Calculated properties

## MgHfPt2SbAs [Fdd2]
DFT-HSE06 results
remark: doubtful: it includes the strain energy of another functional's geometry
formation energy referenced to the I-42d phases of MgHfPt2Sb2 and MgHfPt2As2: 16.49 meV/atom